According to r²SCAN+U, Fe2Ge3O8 (100) in P43212 (on: cation) has a NH3 adsorption energy (ΔE_ads) at a cationic metal or metalloid center of -1.40 eV.
According to HSE06, La2O5Zr in C2/c has a theoretical electronic band gap of 4.80 eV.
According to r²SCANh, Hf2N4Zr in Cmcm has a theoretical direct band gap of 1.03 eV, a theoretical Eg (with SOC) of 0.78 eV, a D_calc of 10.02 g/cm^3 and an E_hull (compound itself excluded from the hull) of -2 meV per atom.
According to HSE06, MnSTe4Zn4 in I-4 has a theoretical electronic band gap of 2.52 eV.
At the r2SCAN level, CdZn4S5 in P3m1 shows a volume per atom of 20.7 Å3/atom.
At the BEEF-vdW, on RPBE's structures level, NiSr3Zn2 (101) in Pnma shows an energy of adsorption Ead of hydrogen at the BEEF-vdW level of -0.46 eV, an energy of adsorption Ead of sulfur at the BEEF-vdW level of -3.05 eV and an E_ads(H) − E_ads(S) (BEEF-vdW) of 2.59 eV.
According to r²SCAN+rVV10, MnHfBr6 in P-31c has a shear modulus of 10 GPa and an elastic modulus (E) of 25 GPa.
At the r2SCAN level, monoclinic AlGaO3 (100) in C2/m shows a valence band maximum below the vacuum level of 7.11 eV.
At the r²SCAN+rVV10 level, Zn2TeS in P3m1 shows a volume per atom of 23.6 Å3/atom.
According to r2SCAN, TiW3 (012) in Immm has a surface formation energy of 3.52 J/m^2.
Experiment gives In4O12Sn3 (rhombohedral, fluorite-related, R-3) a density of 7.3 g/cm³ (theoretical (X-ray) density). According to r2SCAN, In4O12Sn3 in P-1 has a D_calc of 7.23 g/cm^3, an E_hull (compound itself excluded from the hull) of 39 meV per atom and a cohesive energy of the solid of 4.63 eV per atom.
According to r²SCAN+U, Li3W4O4(PO4)5 in Cc has a volume per atom of 13.2 Å3/atom.